First-principles data

Pa-3 PdAs2(100) on P21/m HfTe3(001) / r²SCAN+rVV10 / work per unit area to separate the interface into two free surfaces 0.506 J/m² / minimum distance across the interface d_min 2.74 Å / work function difference (PdAs2 minus HfTe3) 0.346 eV
cubic AlP (100) deposited on cubic CdS (110) / r²SCAN+rVV10 / work per unit area to separate the interface into two free surfaces 1.23 J/m² / minimum distance across the interface d_min 2.15 Å / interfacial dipole 1.17 eV